Simulation summary

r2SCAN+rVV10 predicts that NaGaSn (F-43m) has a shear modulus μ of 32 GPa and a Young's modulus E of 76 GPa. r²SCAN predicts that Li2TcCl6 (P-31m) has a shear modulus μ of 18 GPa and a Young's modulus E of 46 GPa. r²SCAN gives TiV4CrGa2 (R3m) a shear modulus μ of 73 GPa and a Young's modulus E of 185 GPa. r²SCAN gives Cu2 O4 Th1 (No. 88) a shear modulus μ of 61 GPa and a Young's modulus E of 163 GPa. r²SCAN predicts that CoAuO2 (R-3m) has a shear modulus μ of 74 GPa and a Young's modulus E of 200 GPa. r2SCAN+U gives potassium hexafluorotitanate(IV) (K2TiF6) (No. 164) a shear modulus μ of 16.9 GPa and a Young's modulus E of 43.5 GPa. r²SCAN gives Sc7HfO4N4 (P4/mmm) a shear modulus μ of 154 GPa and a Young's modulus E of 373 GPa. r²SCAN predicts that trimanganese diphosphide (Mn3P2) (No. 155) has a shear modulus μ of 27 GPa and a Young's modulus E of 70 GPa. r²SCAN gives Au1 Mo1 Ta1 Ti1 (No. 129) a shear modulus μ of 55.3 GPa and a Young's modulus E of 152 GPa. r2SCAN+U gives MoAsO4 (Cc) a shear modulus μ of 57 GPa and a Young's modulus E of 145 GPa. r2SCAN+rVV10 gives Ca2 S4 Sn1 (No. 55) a shear modulus μ of 34 GPa and a Young's modulus E of 87 GPa. r²SCAN predicts that Ti2Cr2AlC3 MAX phase has a shear modulus μ of 142 GPa and a Young's modulus E of 339 GPa.